the gas-phase dissociative ionization e⁻ + MgPhCl → MgCl⁺ + Ph + 2 e⁻ was studied in B2GP-PLYP-D3(BJ)//ωB97X-D3(BJ) (remark: not checked against measurements), where its Eth (thermochemical, 0 K) equals 10.87 eV.